Computed values

According to DFT-r2SCAN, a thin film exposing the (001) face of Pd<sub>2</sub>Ni intermetallic (~12 Å slab cut parallel to {110} of the cubic parent structure, with Rh occupying the outermost Pd sites) has a net spin moment of 0.79 μ_B/atom.

At the v2-sregTM level, the point defect Cd<sub>Al</sub> (next to 6 Al and 8 Fe) in Fe<sub>2</sub>NiAl<sub>3</sub> intermetallic (P4/mmm) (1-in-12 replacement) shows a density of states within about 0.4 eV of the Fermi energy of 0.720 states/eV per atom, a spin polarization near the Fermi level of -40.17 %, a net magnetic moment of the simulation cell (spin only) of 3.953 Bohr magnetons and a largest on-site spin moment of 0.545 Bohr magnetons.

At the DFT-HSE06 level, the point defect O<sub>i</sub><sup>×</sup> in Y<sub>8</sub>CoIn<sub>3</sub> intermetallic (P6<sub>3</sub>mc) (24-atom cell, chemical potentials of the pure elements) (remark: doubtful: it includes the strain energy of another functional's geometry) shows an E<sub>f</sub> of -4.18 eV.

At the HISS level, a (010)-oriented surface of magnesium cadmium zinc selenide (MgCdZn<sub>2</sub>Se<sub>4</sub>) (Cm) (4.1 Å thick film) shows a calculated direct gap E<sub>g</sub>,dir of 3.716 eV.